Calculations on gaseous InH2(NEtMe) (name: (ethylmethylamido)dihydridoindium) with r2SCAN-D4//ωB97X-D3(BJ) (remark: not checked against measurements) yield a vertical ionization energy of 7.65 eV, an adiabatic ionization energy of 7.09 eV, an adiabatic electron affinity of 0.59 eV and an anion vertical detachment energy of 1.23 eV.
Calculations on gaseous MoFCl5 (name: pentachlorofluoromolybdenum) with ωB97M-V//ωB97X-D3(BJ) (remark: not checked against measurements) yield a vertical ionization energy of 11.27 eV and an adiabatic ionization energy of 10.09 eV.
Calculations on gaseous GeOI (name: iodooxogermanium) with PBE0-D3(BJ)//ωB97X-D3(BJ) (remark: not checked against measurements) yield a vertical ionization energy of 9.62 eV, an adiabatic ionization energy (the cation is rearranged) of 8.25 eV and an adiabatic electron affinity of 3.42 eV.
With ωB97M-V//ωB97X-D3(BJ), we obtain for gaseous MoCl2Br (name: bromodichloromolybdenum) (remark: not checked against measurements) a vertical ionization energy of 9.21 eV, an adiabatic ionization energy of 9.00 eV, a vertical electron affinity of 1.90 eV, an adiabatic electron affinity of 2.62 eV and an anion vertical detachment energy of 3.21 eV.
Calculations on gaseous SiEtF3 (name: ethyltrifluorosilane) with ωB97M-V//ωB97X-D3(BJ) (remark: not checked against measurements) yield a vertical ionization energy of 12.00 eV and an adiabatic ionization energy of 10.80 eV.
Calculations on gaseous SiH3(NiPr2) (name: (diisopropylamino)silane (DIPAS)) with ωB97M-V//ωB97X-D3(BJ) (remark: not checked against measurements) yield a vertical ionization energy of 8.07 eV and an adiabatic ionization energy of 7.68 eV.
Calculations on gaseous IrFCl3 (name: trichlorofluoroiridium) with CCSD(T)//ωB97X-D3(BJ) (remark: not checked against measurements; includes a large, rough spin-orbit shift) yield a vertical ionization energy of 10.80 eV.
Calculations on gaseous AsH2(NMe2) (name: (dimethylamino)arsine) with B2GP-PLYP-D3(BJ)//ωB97X-D3(BJ) (remark: not checked against measurements) yield a vertical ionization energy of 8.56 eV and an adiabatic ionization energy of 7.73 eV.
Calculations on gaseous C2HCl3 (name: trichloroethylene) with PBE0-D3(BJ)//ωB97X-D3(BJ) yield a vertical ionization energy of 9.39 eV and an adiabatic ionization energy of 9.10 eV.
With r2SCAN-D4//ωB97X-D3(BJ), we obtain for gaseous HfClBr3 (name: tribromochlorohafnium) (remark: not checked against measurements) a vertical ionization energy of 10.31 eV, an adiabatic ionization energy of 10.35 eV, a vertical electron affinity of 0.72 eV, an adiabatic electron affinity of 1.24 eV and an anion vertical detachment energy of 2.22 eV.
With B2GP-PLYP-D3(BJ)//ωB97X-D3(BJ), we obtain for gaseous SiMeI2 (name: diiodo(methyl)silicon) (remark: not checked against measurements) a vertical ionization energy of 7.76 eV, an adiabatic ionization energy of 6.90 eV, a vertical electron affinity of 1.61 eV, an adiabatic electron affinity of 2.52 eV and an anion vertical detachment energy of 3.09 eV.
Calculations on gaseous TeMeCl (name: chloro(methyl)tellurium) with r2SCAN-D4//ωB97X-D3(BJ) (remark: not checked against measurements) yield a vertical ionization energy of 8.22 eV, an adiabatic ionization energy of 8.18 eV, a vertical electron affinity of 0.48 eV, an adiabatic electron affinity of 1.59 eV and an anion vertical detachment energy of 2.47 eV.
Calculations on gaseous RuBr2(CO)2 (name: dibromodicarbonylruthenium) with PBE0-D3(BJ)//ωB97X-D3(BJ) (remark: not checked against measurements) yield a vertical ionization energy of 9.08 eV, a vertical electron affinity of 2.18 eV, an adiabatic electron affinity of 3.17 eV and an anion vertical detachment energy of 4.32 eV.
Calculations on gaseous In(tBu)2 (name: bis(tert-butyl)indium) with B2GP-PLYP-D3(BJ)//ωB97X-D3(BJ) (remark: not checked against measurements) yield a vertical ionization energy of 6.16 eV, an adiabatic ionization energy of 5.43 eV, a vertical electron affinity of 0.98 eV, an adiabatic electron affinity of 1.41 eV and an anion vertical detachment energy of 1.62 eV.
With CCSD(T)//ωB97X-D3(BJ), we obtain for gaseous Si2H3 (name: disilenyl radical) (remark: not checked against measurements; spin-contaminated) a vertical ionization energy of 8.50 eV.
With ωB97M-V//ωB97X-D3(BJ), we obtain for gaseous NF3 (name: nitrogen trifluoride) a vertical ionization energy of 13.50 eV.
With r2SCAN-D4//ωB97X-D3(BJ), we obtain for gaseous Ir(MeCp)(CO)2 (name: dicarbonyl(methylcyclopentadienyl)iridium) (remark: not checked against measurements) a vertical ionization energy of 7.49 eV, an adiabatic ionization energy of 7.26 eV, an adiabatic electron affinity of 0.45 eV and an anion vertical detachment energy of 1.32 eV.
With PBE0-D3(BJ)//ωB97X-D3(BJ), we obtain for gaseous AlMe(CF3) (name: methyl(trifluoromethyl)aluminium) (remark: not checked against measurements) a vertical ionization energy of 8.15 eV, an adiabatic ionization energy (the cation is rearranged) of 6.04 eV, a vertical electron affinity of 1.19 eV, an adiabatic electron affinity of 1.57 eV and an anion vertical detachment energy of 1.91 eV.
Calculations on gaseous As(SH)2 (name: bis(sulfanyl)arsenic) with ωB97M-V//ωB97X-D3(BJ) (remark: not checked against measurements) yield a vertical ionization energy of 7.56 eV, an adiabatic ionization energy of 7.41 eV, a vertical electron affinity of 1.01 eV, an adiabatic electron affinity of 1.75 eV and an anion vertical detachment energy of 2.02 eV.
With B2GP-PLYP-D3(BJ)//ωB97X-D3(BJ), we obtain for gaseous Ni(C2H4) (name: (ethylene)nickel) (remark: not checked against measurements) a vertical ionization energy of 7.58 eV, an adiabatic ionization energy of 7.41 eV and a vertical electron affinity of -0.01 eV.
Calculations on gaseous FeS2 (name: iron disulfide) with B2GP-PLYP-D3(BJ)//ωB97X-D3(BJ) (remark: not checked against measurements; a ground state's spin is unsure) yield a vertical ionization energy of 9.33 eV, an adiabatic ionization energy (the cation is rearranged) of 7.10 eV, a vertical electron affinity of 3.04 eV and an adiabatic electron affinity of 3.65 eV.
Calculations on gaseous TaCl4(OMe) (name: tetrachloro(methoxo)tantalum) with B2GP-PLYP-D3(BJ)//ωB97X-D3(BJ) (remark: not checked against measurements) yield a vertical ionization energy of 10.71 eV, an adiabatic ionization energy of 9.74 eV, a vertical electron affinity of 1.14 eV, an adiabatic electron affinity of 1.98 eV and an anion vertical detachment energy of 2.27 eV.
Calculations on gaseous BMeCl (name: chloro(methyl)boron) with PBE0-D3(BJ)//ωB97X-D3(BJ) (remark: not checked against measurements) yield a vertical ionization energy of 8.13 eV, a vertical electron affinity of 0.08 eV, an adiabatic electron affinity of 0.44 eV and an anion vertical detachment energy of 0.99 eV.
With CCSD(T)//ωB97X-D3(BJ), we obtain for gaseous BiBr3 (name: bismuth tribromide) (remark: not checked against measurements) a vertical ionization energy of 10.01 eV, an adiabatic ionization energy of 9.76 eV, a vertical electron affinity of 1.47 eV, an adiabatic electron affinity of 2.43 eV and an anion vertical detachment energy of 3.77 eV.